Calculated properties

trigonal TiSnS2Te2 (space group P3m1), neutral Te vacancy (V(Te)) (next to 3 Ti), 24-atom simulation cell, with respect to the elemental phases | PET-OMat-S (machine-learned potential) (remark: doubtful: it includes the strain energy of another functional's geometry) | defect formation enthalpy ΔHf: 1.41 eV